DFT results

With r²SCAN, we obtain for LaPtSi (lanthanum platinum silicide) (space group P2₁3) a compression modulus of 113 GPa.

Calculations on GaAlO₃ (gallium aluminum oxide) (space group Pna2₁) with r²SCAN yield a rate of change of the band gap with pressure of 37.9 meV/GPa, a theoretical derivative of the band gap with respect to ln V of -7.93 eV, a theoretical volume deformation potential of the minimum direct band gap of -7.91 eV and a bulk modulus (K) of 209 GPa.

With r²SCAN, we obtain for Y6Rh5Zn (space group Immm) a reflectance at 450 nm of 38 %, a reflectance at 550 nm of 39 %, a reflectance at 633 nm of 56 % and a reflectance at 650 nm of 59 %.

Calculations on Cu₃GeSe₄ (space group I4̄2m) with r²SCAN yield a number of electrons in occupied 3d states per Cu atom of 9.7, a mean energy of the filled copper 3d states measured from the Fermi level of -2.21 eV, a number of electrons in occupied 4s states per Ge atom of 1.4, a mean energy of the filled germanium 4s states measured from the Fermi level of -9.70 eV, a number of electrons in occupied 4p states per Ge atom of 2.2 and a number of electrons in occupied 4p states per Se atom of 4.6.

With r²SCAN, we obtain for NaLiMgO₂ (sodium lithium magnesium oxide) (space group P3m1) an electron density-of-states effective mass of 0.41 m_e, a CB effective density of states at room temperature of 6.7e+18 per cm³, an energy separation to the next conduction band of 4.66 eV, a hole effective mass of 3.3 m_e, a hole density-of-states effective mass of 8.5 m_e and a N_v at room temperature of 6.3e+20 per cm³.

With r²SCAN, we obtain for intermetallic MgZn₆Al₂ (space group Immm) an interband imaginary permittivity ε″ at 3 eV of 11 and an interband imaginary permittivity ε″ at 5 eV of 1.9.

With r²SCAN, we obtain for intermetallic Sr₂Au₄Zn₃Sn (space group P4̄m2) an enthalpy of formation of -0.56 eV atom⁻¹.

Calculations on intermetallic Sc₅Ir₆Sn (space group Immm) with r²SCAN yield a Sc 3d partial density of states at the Fermi level per eV per Sc atom of 0.12, an Ir 5d partial density of states at the Fermi level per eV per Ir atom of 0.42, a Sn 5s partial density of states at the Fermi level per eV per Sn atom of 0.042 and a Sn 5p partial density of states at the Fermi level per eV per Sn atom of 0.17.

With r²SCAN, we obtain for Sr₂ZnPtO₆ (strontium zinc platinum oxide) (space group C2/m) a density of states at the Fermi level of 0.37 per eV per atom.

Calculations on AgCrHfS₄ (silver chromium hafnium sulfide) (space group P2/m) with r²SCAN yield an enthalpy of formation of -1.18 eV atom⁻¹.

With r²SCAN+U, we obtain for FeSc₂VO₆ (iron scandium vanadium oxide) (space group P1) a compression modulus of 175 GPa.

With r²SCAN, we obtain for intermetallic YNiAl₃ (space group Pnma) a compression modulus of 101 GPa.

Calculations on KPuF₆ (potassium plutonium fluoride) (space group P3̄1c) with r²SCAN yield a volume magnetization μ_0M of 0.22 T.

With r²SCAN, we obtain for CaY4Al5 (space group P4/mmm) a width of the photon-energy range with hyperbolic dispersion of 0.00 eV and an average interband ε₂ between 800 and 2500 nm of 21.

With r²SCAN+U, we obtain for Ag₂GaCrF₈ (silver gallium chromium fluoride) (space group Cmmm) a volume magnetization μ_0M of 0.21 T.

With r²SCAN+rVV10, we obtain for LaNpBr₆ (lanthanum neptunium bromide) (space group P6̄) a magnitude of the spin contribution to the neptunium magnetic moment in the presence of SOC of 3.70 μ_B.

Calculations on intermetallic Mg₃MoPt₁₂ (space group P4/mmm) with r²SCAN yield a Mo 4d partial density of states at the Fermi level per eV per Mo atom of 1.30 and a Pt 5d partial density of states at the Fermi level per eV per Pt atom of 0.81.

Calculations on MnCoSb (manganese cobalt antimonide) (space group P4/nmm) with r²SCAN yield an unscreened plasma frequency of 4.65 eV, an rms electron group velocity at E_F of 6.30 ×10⁵ m/s, a bulk resistivity × electron mean free path of 15.8 ×10⁻¹⁶ Ω m², a ħω_p,min of 4.21 eV, a largest principal plasma frequency of 4.85 eV and a resistivity scaling figure of merit ρλ for the best axis of 14.9 ×10⁻¹⁶ Ω m².

Calculations on Sr₂LaYSe₄ (strontium lanthanum yttrium selenide) (space group P2/m) with r²SCAN+rVV10 yield a wavelength of the reflectance dip of 510 nm and a reflectance at the dip of 7 %.

Calculations on intermetallic Hf₆MnRh₅ (space group Immm) with r²SCAN yield an average volume per atom of 17.0 Å³ per atom.

With r²SCAN+U, we obtain for α-manganese oxyhydroxide a b-axis hole effective mass of 3.1 m_e, a hole mass along the a-axis of 5.3 m_e and an effective mass of holes in the c direction of 6.3 m_e.

Calculations on intermetallic AgAu₃Zn₈ (space group Fmmm) with r²SCAN yield an Ag 4d partial density of states at the Fermi level per eV per Ag atom of 0.032, an Au 5d partial density of states at the Fermi level per eV per Au atom of 0.053 and a Zn 3d partial density of states at the Fermi level per eV per Zn atom of 0.006.

Calculations on C₁₆H₁₆ClMnN₂O₃ (space group P2₁) with HSE06 yield a theoretical E_g^dir of 3.04 eV.

With r²SCAN+U shifted to the HSE06 gap, we obtain for V₄O₇F₅ (space group P1) a theoretical excess of the optical onset over the energy gap of 0.02 eV, a direct-transition absorption onset at α = 10 × 10⁴ cm⁻¹ of 3.24 eV, a direct-transition absorption coefficient α(589 nm) of 0.00 per μm and an ideal solar cell efficiency for a 0.5 μm thick absorber with direct absorption only of 9.0 %.

Calculations on C₅H₅CoN₅O₃ (space group P1̄) with r²SCAN+rVV10 yield a spacing between the uppermost valence band and the next one of like spin of 0.16 eV.

With r²SCAN+rVV10, we obtain for Li₂Cd(CO₃)₂ (space group R3̄) a principal component of the electric field gradient at the carbon site of 3.08 ×10²¹ V/m², an asymmetry parameter η of the C EFG tensor of 0.00, a principal component of the electric field gradient at the oxygen site of 12.2 ×10²¹ V/m², an asymmetry parameter η of the O EFG tensor of 0.99, an unsigned quadrupole coupling constant (QCC) of O of 7.56 MHz and a highest NQR transition frequency for O of 2.00 MHz.

Calculations on Ta₉O₂₁(PO₄) (space group I4̄) with r²SCAN yield an electron density-of-states effective mass of 2.8 m_e, a CB effective density of states at room temperature of 1.2e+20 per cm³, an energy separation to the next conduction band of 0.00 eV, a hole effective mass of 4.6 m_e, a hole density-of-states effective mass of 4.7 m_e and a N_v at room temperature of 2.6e+20 per cm³.

With r²SCAN+rVV10, we obtain for Cs₂AuTaSe₄ (cesium gold tantalum selenide) (space group Fddd) a selenium 4p band centre (filled states only, valence band top at zero) of -2.49 eV.

With HSE06, we obtain for CuCrZrSe₄ (copper chromium zirconium selenide) (space group Imma) a theoretical band gap E_g of 0.48 eV.

With r²SCAN, we obtain for YHfSi (yttrium hafnium silicide) (space group P4/nmm) a real dielectric function ε_1(633 nm) of 8.0 and an imaginary part of the dielectric function at 633 nm of 16.

With r²SCAN + SOC, we obtain for KPbVO₄ (potassium lead vanadium oxide) (space group Pnma) a r2SCAN+SOC band gap of 3.45 eV.

With r²SCAN+U, we obtain for Cs₂AgCuF₆ (cesium silver copper fluoride) (space group I4/mmm) a principal component of the electric field gradient at the cesium site of 0.07 ×10²¹ V/m², an asymmetry parameter η of the Cs EFG tensor of 0.00, an unsigned quadrupole coupling constant (QCC) of Cs of 0.0058 MHz, a highest NQR transition frequency for Cs of 0.0012 MHz, a principal component of the electric field gradient at the silver site of 12.9 ×10²¹ V/m² and an asymmetry parameter η of the Ag EFG tensor of 0.00.